Computed values

[DFT-r2SCAN] amorphous In-Ga-Zn-O (In:Ga:Zn = 1:4:1), 12 In atoms, sample 1, generated by quenching, no defect introduced (remark: not checked against measurements; a learned potential made the glass): initial-state contribution to the indium 1s binding-energy shift, averaged over the 7 atoms bonded to 5 O and referenced to the average of all indium atoms = 0.13 eV, initial-state contribution to the indium 1s binding-energy shift, averaged over the 5 atoms bonded to 6 O and referenced to the average of all indium atoms = -0.19 eV
[r2SCAN with semicore states] a-InGaZnO4 (cooling rate 270 K/ps), Zn atom (bonded to 4 O at 1.86 to 2.09 Å), sample 7, generated by quenching, no defect introduced (remark: such values missed their lab check; a learned potential made the glass): C_Q(⁶⁷Zn) = -27.0 MHz
[harmonic transition-state theory on r2SCAN+rVV10//rev-vdW-DF2] decomposition of chemisorbed or physisorbed TiHF to surface-bound TiH and F on N/Ti-terminated TiN(100) (remark: the same calculation in rev-vdW-DF2 missed its lab check on barriers): decadic logarithm of the forward rate coefficient in s⁻¹ at 200 °C = -4.7, decadic logarithm of the forward rate coefficient in s⁻¹ at 300 °C = -1.7, decadic logarithm of the forward rate coefficient in s⁻¹ at 400 °C = 0.4, log10(k_rev/s⁻¹) at 300 °C, per site at unit coverages = 10.1
[ωB97M-V//ωB97X-D3(BJ)] dipolar dissociation (DD) channel e⁻ + RuOF2 → F⁻ + [RuOF]⁺ + e⁻ (gas phase) (remark: not checked against measurements): 0 K thermochemical limit for the reaction = 9.92 eV
[ωB97M-V//ωB97X-D3(BJ)] reaction Ir(CO)2(NO)(g) → Ir(CO)(NO)(g) + CO(g) (remark: not checked against measurements): BDE at 0 K = 1.62 eV
[ωB97X-V] transition state of the gas-phase reaction MoOCl4 + B(OH)(OSiH3)2 → Mo(OB(OSiH3)2)(OH)Cl4, singlet path; second reactant: a molecular model of boron's hydroxyl; surface modeled: silica: H-O distance (breaking bond) = 1.31 angstrom, Mayer bond order (MBO) of the H–O bond being broken = 0.29, length of the forming Mo–O bond = 2.07 angstrom, Mayer bond order of the forming Mo-O bond = 0.62, length of the forming H–O bond = 1.14 angstrom, Mayer bond order of the forming H-O bond = 0.57
[DFT-HSE06] 4H-SiC (P63mc, no. 186), O_C-V_Si complex, 4H polytype, charge -1, spin 1/2, on the hexagonal site of C and the quasi-cubic site of Si, about C1 symmetry, nucleus: C with 3 Si at 1.78 to 1.79 Å, 3.37 Å from the atom with the most spin: ¹³C isotropic hyperfine parameter a_iso = 18.6 MHz, b(¹³C) (where A∥ = a + 2b) = 6.19 MHz, local spin population from Voronoi analysis = 0.065 electrons, site-projected net spin of s character (PAW sphere) = 0.004 electrons, p contribution to the site's PAW-sphere spin magnetisation = 0.034 electrons
[RPBE + transition-state theory with r2SCAN vibrations] Mo5Si3 (I4/mcm, no. 140), off-stoichiometric, +0.2 at.% Si (remark: the same calculation in r2SCAN missed its lab check on diffusion in compounds; a lower path may exist): activation energy for net-transport (non-tracer) diffusion of Mo along the c axis at 300 °C = 2.36 eV, log10 of the mass-transport (non-tracer) diffusion coefficient of Mo along the c axis in cm²/s at 100 °C = -34.9, log10 of the mass-transport (non-tracer) diffusion coefficient of Mo along the c axis in cm²/s at 300 °C = -23.7, log10 of the mass-transport (non-tracer) diffusion coefficient of Mo along the c axis in cm²/s at 400 °C = -20.7
[DFT-HSE06] an O vacancy with added N near the interface of amorphous SiO2 on amorphous InGaZnO4 (model 2), 1.2 Å into the amorphous InGaZnO4 from interface 1 (remark: one site in one model; the glass itself may hold the carrier; this method missed its lab check): ε(+1/0) − E_VBM, a-InGaZnO4 = 2.05 eV
[CCSD(T)//ωB97X-D3(BJ)] the gas-phase dissociation AlMe(nBu) → Al(nBu) + CH3 (remark: not checked against measurements): BDE at 0 K = 1.87 eV
[r2SCAN+rVV10] a free-standing (110) film of 6 cation layers cut from tetragonal (P42/nmc) Hf0.5Zr0.5O2, indexed on a 3.6 × 3.6 × 5.2 Å cell, Hf and Zr in alternate planes, with 1 × (O added as a peroxide) on each face per 26 Å² cell (remark: not checked against measurements): energy of the parent bulk crystal relative to the bulk monoclinic (P21/c) phase = 94.9 meV per cation
[transition-state theory on rev-vdW-DF2//r2SCAN+rVV10] amorphous SiO2 surface with an OH density of 4.1 nm⁻², reaction O-H* + Hf(OtBu)4 → O-Hf(OtBu)3* + tBuOH (Hf(OtBu)4 = tetrakis(tert-butoxo)hafnium) at a full inhibitor layer of butylphosphonic acid (bound by BuPO3H2 + OH* → PC4H10O3* + H2O; 3.4 per nm²), less one molecule per cell,, lateral cell area 1.45 nm², under 10 Pa of gas (remark: not checked against measurements; from a constrained structure, not a true saddle; one patch of a glass that a learned potential made; the separated products may be too high; the slab has a lower form; with estimated vibrations): lg(r_net / s⁻¹) per site, competing pathways excluded, T = 150 °C = -23.8, lg(r_net / s⁻¹) per site, competing pathways excluded, T = 250 °C = -20.9, lg(r_net / s⁻¹) per site, competing pathways excluded, T = 350 °C = -18.8
[PBEsol on HSE06 geometries] monoclinic HfO2, Cr_Hf, charge 0, spin 1, about C1 symmetry, nucleus: Hf with 7 O at 2.05 to 2.26 Å, 3.28 Å from the atom with the most spin: local spin population from Voronoi analysis = 0.007 electrons
[DFT-r2SCAN] tungsten (100) surface (bcc) with one chemisorbed or physisorbed chlorine atom per cell, surface cell area 161 Å² (remark: not checked against measurements; the bare face reconstructs in this cell): fraction of reflected electrons with conserved in-plane wavevector = 0.80, share of reflected electrons that change band = 0.30
[harmonic transition-state theory on rev-vdW-DF2] the reaction NHNH* → NHN* + H* on Pt(111) (remark: this method missed its lab check on barriers): decadic logarithm of the forward rate coefficient in s⁻¹ at 200 °C = 7.1, decadic logarithm of the forward rate coefficient in s⁻¹ at 300 °C = 8.2, decadic logarithm of the forward rate coefficient in s⁻¹ at 400 °C = 9.0, log10(k_rev/s⁻¹) at 300 °C, per site at unit coverages = 4.6, log10 of the probability of reaction per surface impingement from the gas at 300 °C = 0.0
[r2SCAN+rVV10] freestanding anatase (I41/amd) TiO2 (101) slab with 6 cation layers, clean surface (remark: not checked against measurements; the k-mesh can miss a band edge): electron affinity from the bulk CBM, averaged over both surfaces = 5.19 eV
[rev-vdW-DF2] CH3CH2CH3 on the Si-terminated C49-TiSi2(021) surface (a < c < b): ΔE_ZPE,ads = 0.01 eV, Bader charge on the adsorbate (net) = -0.04 e, work function change upon adsorption at one adsorbate per 1.36 nm² = -0.07 eV, highest-frequency harmonic mode of the adsorbate = 2999 cm^-1
[RPBE] Sn segregant at the coincidence interface between Mo(110) and β-Si3N4(0001), areal solute density 1/1.05 nm⁻², commensurate 15:2 surface cells, θ = 19.5°, ε(Si3N4) = 3.6%, 1.5% (remark: not checked against measurements; an idealized interface, with no sites tried inside the Si3N4): solute binding energy at the most stable site relative to a substitutional site in bulk Mo, negative if bound = -1.11 eV
[r2SCAN+rVV10 on r2SCAN geometries] interstitial Sr solute atom in hydrogenated amorphous silicon carbonitride SiCN:H (39% H), charge q = 0, average of all cells (remark: not checked against measurements; the glass is a bond-switching model; a lower path may be missing): overall barrier to travel 10 Å from the most stable position = 2.63 eV
[r2SCAN+rVV10] InMe3 adsorbed on a free monolayer of WSe2, not dissociated, surface concentration 0.66E14 cm-2: Bader charge on the adsorbate (net, positive for electron loss) = -0.04 e, vacuum level shift ΔE_vac due to adsorption = 0.15 eV
[LAK on r2SCAN geometries] Al-substituted 3C-SiC (F-43m) at a doping level of 1.5×10²¹ atoms/cm³ (3.12% of Si lattice positions), periodically repeated neutral dopants, lattice constants fixed at the undoped r2SCAN values, no SOC (remark: the same calculation in HSE06 missed its lab check): calculated hole-induced band gap change in the pristine host (jellium model, equal carrier density) = 0.041 eV, hole optical mass in the jellium-doped pure host at equal carrier density = 0.713 m0, unscreened intraband plasma energy ħω_p of the undoped host cell charged with an equal number of holes in jellium = 1.71 eV
[DFT-r2SCAN] amorphous In-Ga-Zn-O (In:Ga:Zn = 2:1:2), O atom (bonded to 3 In and 1 Ga; 3.00 Å from the defect) at an O vacancy (charge +2; the missing O was bonded to 2 In, 1 Ga and 1 Zn; nearest metals Zn at 2.0 Å, Ga at 2.4 Å, In at 2.4 Å, In at 2.4 Å and Zn at 3.2 Å) (remark: not checked against measurements; a learned potential made the glass; includes a lasting rearrangement of the glass; without the cell's charged background, about 0.2 eV higher per unit of positive charge; with the core hole its sign may differ): initial-state contribution to the O 1s binding energy shift from the average over O atoms in the defect-free film = 0.35 eV, O 1s BE shift (initial state only, same atom, defective minus pristine) = 0.22 eV
[DFT-r2SCAN] In-Zn-O in the amorphous phase (In:Zn at. ratio 1:5), O atom (bonded to 1 In and 3 Zn; 2.73 Å from the defect) at interstitial H (charge -1; as H on metal; nearest metals Zn at 1.6 Å, Zn at 1.7 Å, Zn at 2.7 Å, Zn at 2.7 Å and Zn at 2.8 Å) (remark: not checked against measurements; a learned potential made the glass; usually not the lowest form at this charge; without the cell's charged background, about 0.2 eV higher per unit of positive charge; with the core hole its sign may differ): initial-state contribution to the O 1s binding energy shift from the average over O atoms in the defect-free film = -0.14 eV, O 1s BE shift (initial state only, same atom, defective minus pristine) = -0.25 eV
[PBEsol ΔSCF on r2SCAN+rVV10 geometries] Si-terminated bare CoSi2(111) surface (outermost trilayer Si-Co-Si), O atom (in CO; bonded to C) of reacted Co(CO)3(NO) (split into C2CoNO3 (on Co and Si) and CO (on Co)), 0.91 nm⁻² coverage (remark: not checked against measurements; other products may be lower): O 1s XPS chemical shift referenced to O bonded to C in the free Co(CO)3(NO) molecule after addition of the adsorbate-free surface's work function = -2.84 eV
[DFT-r2SCAN] monoclinic ZrO2 (P21/c, no. 14), N_O, defect charge -1, O site with CN = 4, C1 point symmetry: average N–Zr bond length over 4 bonds to the defect N = 2.154 angstrom, net μ_spin = 0 μ_B
[r2SCAN+rVV10] a free-standing (010) film of 10 cation layers cut from β (C2/m) Ga2O3, indexed on a 12.2 × 3.0 × 5.8 Å cell, bare (remark: not checked against measurements): surface formation energy (mean of both faces) = 1.8 J/m2, energy relative to the bulk β (C2/m) phase = 384.2 meV per cation, unsigned vacuum potential jump ΔV_vac between opposite faces = 0.00 eV
[r2SCAN+rVV10//rev-vdW-DF2] IrF3 (R-3c) (remark: not checked against measurements): harmonic formation enthalpy at 298 K relative to solid Ir and gaseous F2 at 1 bar = -1.532 eV/atom
[HSE06 ΔSCF on r2SCAN+rVV10 geometries] Si(100)-(2×1), with one NH2 and one H on each dimer, and every NH2 on the same side of the row, Cl atom (bonded to Si; Cl-Si 2.08 Å) of intact adsorbed SiH2Cl2, coverage 0.85 per nm² (remark: not checked against measurements; at best metastable, as a reacted form is lower): Cl 2p3/2 BE shift (reference: Cl attached to Si in SiH2Cl2 vapor) = -2.64 eV
[HISS] interstitial H near the interface of Hf0.5Zr0.5O2/SiO2 on Si(001), 1.4 Å into the amorphous Hf0.5Zr0.5O2 from interface 3, the second interface of SiO2 with Hf0.5Zr0.5O2, bonded to 1 O at charge +1, bonded to 2 Hf + 1 Zr at charge -1, Fermi level at the VBM of Si, against H2 molecules (remark: one site in one model; not checked against measurements): formation energy of the +1 charge state = -0.52 eV
[rev-vdW-DF2] N2 adsorbed on the Ru(0001) surface precovered with 7.9 × 10^14 CO/cm², supercell area of 1.02 nm²: shortest N–Ru bond length between adsorbate and surface = 2.02 angstrom, adsorbate N–N bond length = 1.11 angstrom
[HISS] interstitial O in amorphous In-Ga oxide (In:Ga = 1:1), at a site where it rests at charge 0 as a peroxide ion, with O bonded to Ga at 1.96 Å, Ga at 2.01 Å, and O bonded to Ga at 1.89 Å, Fermi level at the conduction band minimum, against ½O2 (remark: a learned potential made the glass; not checked against measurements, and a related check on crystals missed; one site in one model): energy required to form the defect in charge state 0 = 1.06 eV, energy required to form the defect in charge state -2 = -1.57 eV
[HSE06 ΔSCF on r2SCAN+rVV10 geometries] amorphous Al2O3 with 7.2 OH per nm², O atom (bonded to W) of intact adsorbed WOCl4, coverage 0.90 per nm² (remark: not checked against measurements; one small patch, and a learned potential made the glass; the surface is metastable, as it has a lower form; a bond of the surface opens; less sure, as electrons probably drifted into a level that the hole pulls down): O 1s BE shift (reference: O attached to W in WOCl4 vapor) = -2.20 eV